Computed values

[HSE06 hybrid DFT] CsHO (Pnma, No. 62), (1 0 0) surface plane, 4.4-Å-thick slab: E_vac − E_VBM = 4.52 eV
[rVV10] F2OTe (Pca2_1, No. 29), substitutional N on the O site, 25% N doping: total spin moment per cell = 1 μ_B, largest local magnetic moment (spin contribution) = 0.673 μ_B